First-principles data

With CCSD(T)//PBE0-D3(BJ), we obtain for the gas-phase reaction Bi(NMe2)3 + HF → BiF(NMe2)2 + HNMe2 (remark: not checked against measurements) a ΔH_rxn at 298 K of -55.8 kJ mol⁻¹. With r²SCAN+rVV10, we obtain for the reaction O-H* + AlMe2(OiPr) → O-AlMe(OiPr)* + CH4 (first ligand exchange) on (010)-oriented β-Ga2O3 with a hydroxylated surface, 5.8 terminal and 5.8 bridge-bonded OH per nm² (A = 1.37 nm² per surface cell) a net Bader charge of the reacting H atom at the saddle point of 0.43 e, a net Bader charge of the reacting Al atom at the saddle point of 2.50 e and a net Bader charge of the reacting C atom at the saddle point of -0.67 e. Calculations on the reaction SiH2Cl2* → SiHCl2* + H* on Si-terminated CoSi2(111) precovered with 6.3 CH2CHCH2 per nm² (in-plane cell area 1.12 nm²) with harmonic transition-state theory on r²SCAN+rVV10//rev-vdW-DF2 (remark: the same calculation in rev-vdW-DF2 missed its lab check on clean surfaces' barriers; the surface itself rearranges; the search may have missed a lower arrangement of the layer; the barrier may be too low, as DFT didn't follow the whole path; a lower path may have been missed) yield a log10 of the forward rate constant in s⁻¹ at 200 °C of -12.1, a log10 of the forward rate constant in s⁻¹ at 300 °C of -7.9, a log10 of the forward rate constant in s⁻¹ at 400 °C of -5.0 and a log10 of the probability of reaction per impinging gas molecule at 300 °C, provided the layer does not block it of -20.2. Calculations on CF2 on the fluorinated (001) surface of monoclinic HfO2 carrying 7.6 bridging F atoms per nm² (coverage 0.95 per nm², reacted: split into CF (on Hf and O) and F (on Hf), 1 C-F bond opened) with rev-vdW-DF2//r²SCAN+rVV10 (remark: not checked against measurements; one of several forms of this termination; the surface is metastable, as it has a lower form; other products may be lower) yield a reactive adsorption energy relative to the gas-phase molecule (negative = exothermic) of -2.58 eV.